formula	space group	functional	calculated band gap [eV]	measured
KCuBeTiSe3S	Ama2, no. 40	r²SCAN	1.71	-
Zr2Ta2W3O2	I4/mmm, no. 139	r2SCAN+rVV10	0.00	-
Al7Ge2P7	R3m, no. 160	r2SCAN+rVV10	0.45	-
Bi2O3	P4_2/nmc, no. 137	r²SCAN	1.78	Bi2O3 (phase not stated): band gap = 2.8 eV (300 K, direct)
BaSi2	P4_332, no. 212	r²SCAN	0.19	BaSi2 (orthorhombic BaSi2 type, Pnma): band gap = 1.3 eV (300 K, indirect)
CsLiO	Cmce, no. 64	HSE06	2.43	-
ordered Hg0.625Zn0.375S	I-4m2, no. 119	G0W0 with spin-orbit coupling	1.24	-
Ca2MgIn2As2Te2	P63/mmc	r2SCAN+rVV10	0.88	-
Hf4N4PoTe	P2/c, no. 13	HSEsol	1.41	-
CuSc23Se24S24	P1, no. 1	HSE06	0.53	-
KY(C2O4)2·4H2O	I41/a	HSE06	5.28	-
KBaCdPTe	Cmc2_1, no. 36	HSE06	1.57	-